DFT results

formula & symmetry & theory & reflectance at a wavelength of 450 nm [%] & reflectance at a wavelength of 550 nm [%] & reflectance at a wavelength of 633 nm [%] & reflectance at a wavelength of 650 nm [%] \\
\hline
CrO2Sn & R-3m, #166 & r2SCAN+U & 50 & 64 & 68 & 68 \\